Q: What does r2SCAN+rVV10 give for the 8-cation-layer rutile (P42/mnm) GeO2(110) slab in vacuum (adsorbate-free) (remark: not checked against measurements)?
A: The mean bond length of O bound to 2 cations (at the surface) is 1.79 Å, the mean Bader charge of O bound to 2 cations (at the surface) is -1.21 e, the mean bond length of O bound to 3 cations (at the surface) is 1.91 Å and the mean Bader charge of O bound to 3 cations (at the surface) is -1.26 e.